{"compound": "dipolar dissociation (DD) channel e⁻ + CHF2CH2 → F⁻ + [C2H3F]⁺ + e⁻ (gas phase)", "system": "parent molecule: 2,2-difluoroethyl radical", "method": "CCSD(T)//ωB97X-D3(BJ)", "remark": "not checked against measurements", "thermochemical threshold energy at 0 K [eV]": 9.18}
{"compound": "gas-phase dissociative electron attachment e⁻ + HfH(NMe2)3 → HfH(NMe2)2 + NMe2⁻", "method": "PBE0-D3(BJ)//ωB97X-D3(BJ)", "remark": "not checked against measurements", "thermochemical threshold energy at 0 K [eV]": 3.72}
{"compound": "gas-phase dissociative ionization e⁻ + In(allyl)2 → In(allyl)⁺ + allyl + 2 e⁻", "method": "ωB97M-V//ωB97X-D3(BJ)", "remark": "not checked against measurements", "thermochemical threshold energy at 0 K [eV]": 7.20}
{"compound": "gas-phase dissociative electron attachment e⁻ + i-C3F7OCH3 → i-C3F7⁻ + OCH3", "system": "parent molecule: heptafluoroisopropyl methyl ether", "method": "r²SCAN-D4//ωB97X-D3(BJ)", "remark": "not checked against measurements", "thermochemical threshold energy at 0 K [eV]": 1.21}
{"compound": "reaction PbH4(g) + e⁻ → PbH3(g) + H⁻(g)", "method": "B2GP-PLYP-D3(BJ)//ωB97X-D3(BJ)", "remark": "not checked against measurements", "thermochemical threshold energy at 0 K [eV]": 2.24}
{"compound": "the gas-phase dissociative electron attachment e⁻ + ReOF2 → ReF2 + O⁻", "method": "B2GP-PLYP-D3(BJ)//ωB97X-D3(BJ)", "remark": "not checked against measurements", "thermochemical threshold energy at 0 K [eV]": 5.65}
{"compound": "reaction ZnH(CF3)(g) + e⁻ → Zn(CF3)(g) + H⁻(g)", "method": "B2GP-PLYP-D3(BJ)//ωB97X-D3(BJ)", "remark": "not checked against measurements", "thermochemical threshold energy at 0 K [eV]": 2.75}
{"compound": "electron-induced dipolar dissociation of gaseous SO2Br2 into Br⁻ and rearranged SO2Br⁺", "method": "ωB97M-V//ωB97X-D3(BJ)", "remark": "not checked against measurements", "thermochemical threshold energy at 0 K [eV]": 8.13}
{"compound": "reaction SeHI(g) + e⁻ → SeH⁻(g) + I(g)", "method": "r²SCAN-D4//ωB97X-D3(BJ)", "remark": "not checked against measurements", "thermochemical threshold energy at 0 K [eV]": -0.37}
{"compound": "the gas-phase dissociative ionization e⁻ + FCN → CN⁺ + F + 2 e⁻", "system": "parent molecule: cyanogen fluoride", "method": "CCSD(T)//ωB97X-D3(BJ)", "thermochemical threshold energy at 0 K [eV]": 19.19}
{"compound": "the gas-phase ion-pair formation e⁻ + [InBr3]2 → InBr3⁺ + InBr3⁻ + e⁻", "method": "B2GP-PLYP-D3(BJ)//ωB97X-D3(BJ)", "remark": "not checked against measurements", "thermochemical threshold energy at 0 K [eV]": 9.07}
{"compound": "RhS(g) + e⁻ → Rh(g) + S⁻(g)", "method": "ωB97M-V//ωB97X-D3(BJ)", "remark": "not checked against measurements; a ground state's spin is unsure; an atom's spin-orbit lowering may be too small", "thermochemical threshold energy at 0 K [eV]": 1.44}
{"compound": "gas-phase dissociative electron attachment e⁻ + pyrrole → C4H4N⁻ (SMILES C1=C[N]C=C1) + H", "method": "r²SCAN-D4//ωB97X-D3(BJ)", "remark": "not checked against measurements", "thermochemical threshold energy at 0 K [eV]": 1.91}
{"compound": "gas-phase ion-pair formation e⁻ + GeEtCl2 → GeEtCl⁺ + Cl⁻ + e⁻", "method": "r²SCAN-D4//ωB97X-D3(BJ)", "remark": "not checked against measurements", "thermochemical threshold energy at 0 K [eV]": 7.61}
{"compound": "the gas-phase dissociative electron attachment e⁻ + GaCpMe → GaMe + Cp⁻", "method": "B2GP-PLYP-D3(BJ)//ωB97X-D3(BJ)", "remark": "not checked against measurements", "thermochemical threshold energy at 0 K [eV]": -0.51}
{"compound": "the gas-phase dissociative electron attachment e⁻ + SiClBr3 → SiBr3⁻ + Cl", "method": "r²SCAN-D4//ωB97X-D3(BJ)", "remark": "not checked against measurements", "thermochemical threshold energy at 0 K [eV]": 1.45}
{"compound": "reaction SbF2Cl(g) + e⁻ → SbFCl(g) + F⁻(g)", "method": "CCSD(T)//ωB97X-D3(BJ)", "remark": "not checked against measurements", "thermochemical threshold energy at 0 K [eV]": 1.53}
{"compound": "reaction GaCl2(OH)(g) + e⁻ → GaCl(OH)⁻(g) + Cl(g)", "method": "B2GP-PLYP-D3(BJ)//ωB97X-D3(BJ)", "remark": "not checked against measurements", "thermochemical threshold energy at 0 K [eV]": 1.54}
{"compound": "gas-phase dissociative electron attachment e⁻ + YHEt2 → YEt2 + H⁻", "method": "ωB97M-V//ωB97X-D3(BJ)", "remark": "not checked against measurements", "thermochemical threshold energy at 0 K [eV]": 2.47}
{"compound": "the gas-phase ion-pair formation e⁻ + SiH2Et → SiH2⁻ + C2H5⁺ + e⁻", "method": "r²SCAN-D4//ωB97X-D3(BJ)", "remark": "not checked against measurements", "thermochemical threshold energy at 0 K [eV]": 9.62}
{"compound": "dissociative electron attachment to gas-phase GeH(NH2)3 producing GeH(NH2)2⁻ and NH2", "method": "B2GP-PLYP-D3(BJ)//ωB97X-D3(BJ)", "remark": "not checked against measurements", "thermochemical threshold energy at 0 K [eV]": 2.34}
{"compound": "the gas-phase dissociative ionization e⁻ + dmamp → (CH3)2NCH2C(O)CH3 + CH3⁺ + 2 e⁻", "system": "parent molecule: 1-dimethylamino-2-methyl-2-propoxyl radical", "method": "ωB97M-V//ωB97X-D3(BJ)", "remark": "not checked against measurements", "thermochemical threshold energy at 0 K [eV]": 9.91}
{"compound": "gas-phase dissociative electron attachment e⁻ + Ta(NEtMe)3 → Ta(NEtMe)2⁻ + NEtMe", "method": "PBE0-D3(BJ)//ωB97X-D3(BJ)", "remark": "not checked against measurements; a ground state's spin is unsure", "thermochemical threshold energy at 0 K [eV]": 3.44}
{"compound": "reaction GaI3(g) + e⁻ → GaI2(g) + I⁻(g)", "method": "PBE0-D3(BJ)//ωB97X-D3(BJ)", "remark": "not checked against measurements", "thermochemical threshold energy at 0 K [eV]": -0.20}